InMoN2 (Pmm2, orthorhombic)
functional: PET-MAD-S 1.6 (machine-learned potential)
remark: doubtful: it relaxed to a cell whose proportions differ from the given one's by over 8%
softest optical mode frequency at q = 0 (negative if unstable): -55.98 cm^-1

Li10SiP2S12 (P42mc, tetragonal)
functional: HSE06
computed E_gap: 3.52 eV

Al2SbP (I-42d), at 0.5 GPa
functional: DD-PBE0
strong-absorption onset (α = 10 μm⁻¹): 2.823 eV
reflectance (589 nm): 29.36 %
RI at 589 nm: 3.360
k (589 nm): 0.125
RI at 193 nm: 1.329
k (193 nm): 2.615

IrPdGe (P4/nmm, tetragonal), +2% (100) biaxial strain
functional: r2SCAN
remark: doubtful
strain energy: 8.642 meV/atom

ZrRh4Ga3 (R-3m), -2% biaxial strain in the (0001) plane
functional: BEEF-vdW
density of electronic states g(E) within roughly 0.2 eV on either side of the Fermi level: 0.518 states/eV per atom

Ti3Si5C8 (P3m1, trigonal), -2% (11-20) biaxial strain
functional: TASK
computed Eg^dir: 1.307 eV

HfGa2-type TiAl2, under 15 GPa
functional: vdW-DF-cx
density of electronic states g(E) within roughly 0.4 eV on either side of the Fermi level: 0.411 states/eV per atom

CsBaP (P4/nmm, tetragonal)
functional: r2SCAN
average electron effective mass: 0.34 m₀

AgCu2AsSe4 (I-42m, tetragonal)
functional: SevenNet-l3i5 (machine-learned potential)
compression modulus: 52 GPa

V7InN2 (P4/mmm, tetragonal)
functional: r2SCAN
remark: doubtful
density of electronic states g(E) within roughly 0.2 eV on either side of the Fermi level: 0.954 states/eV per atom

HgMgSeTe (P-4m2, tetragonal)
functional: PBEsol
enthalpy of formation: -0.57 eV per atom

TiGa7 (Fm-3m, cubic), -1% (001) biaxial strain
functional: HSE06
density of electronic states g(E) within roughly 0.2 eV on either side of the Fermi level: 0.485 states/eV per atom
strain energy: 0.704 meV/atom
average in-plane normal stress (+ tensile, − compressive): -0.693 GPa

Cs2NaVI6 (P-3m1, trigonal), shear strain of +1.5% between the [1-100] and [0001] directions
functional: MS0
net magnetization: 0.20 Bohr magnetons per atom

MnZn3Pt12 (Im-3m, cubic)
functional: r2SCAN
enthalpy of formation: -0.41 eV per atom

Mo3Nb7 (C2/m, monoclinic)
functional: PBEsol
softest optical mode frequency at q = 0 (negative if unstable): 124.6 cm^-1

B20 MnSi, -1% (110) biaxial strain
functional: CHGNet 0.3.0 (machine-learned potential)
strain energy: 1.066 meV/atom
average in-plane normal stress (+ tensile, − compressive): -1.314 GPa

PdCo2PtGe2 (Amm2, orthorhombic)
functional: optB86b-vdW
net magnetization: 0.00 Bohr magnetons per atom

Y4Pt3Ga (Pmm2, orthorhombic), -1% (001) biaxial strain
functional: r²SCAN+SOC
density of electronic states g(E) within roughly 0.2 eV on either side of the Fermi level: 0.665 states/eV per atom

Nb3Cr3C2N4 (P3m1, trigonal)
functional: TPSS
net magnetization: 0.54 Bohr magnetons per atom

MnFe5Al4 (P4/mmm)
functional: PBEsol
remark: doubtful
net magnetization: 0.15 Bohr magnetons per atom

Cd3BeS3Se (P4/mmm, tetragonal)
functional: MS2
density of electronic states g(E) within roughly 0.2 eV on either side of the Fermi level: 0.084 states/eV per atom

Cu2SiSe3 (Cc, monoclinic)
functional: PET-OMAD-S (machine-learned potential)
mean atomic volume: 20.3 Å3/atom

Mo3Se2S2 (C2/m, monoclinic)
functional: rSCAN
computed E_gap: 0.00 eV

Fe3Ir8 (C2/m), +3.38% shear strain between [001] and [010]
functional: HSE06
density of electronic states g(E) within roughly 0.4 eV on either side of the Fermi level: 0.484 states/eV per atom
spin polarization P close to the Fermi level: 4.92 %
highest spin moment of any atom: 3.515 μ_B